DFT results

| crystal | symmetry | case | method | work function φ [eV] |
|---|---|---|---|---|
| Ti5Ru3 | - | (110) film, about 9 Å thick, with Mn for the outermost Ru | HSE06 | 4.5 |
| Sc4ZrNi5 | P4/mmm | (110) surface, 4.4 Å film | r2SCAN | 3.3 |
| GeMn₂Rh₃ | - | (010)-oriented film, ca. 13 Å thick, in the ordered crystal's own setting, outermost Mn sites occupied by Cr | PBEsol | 4.7 |
| BaCa | P4/nmm | (100) surface plane, 11.7 Å thick | HSE06 | 2.5 |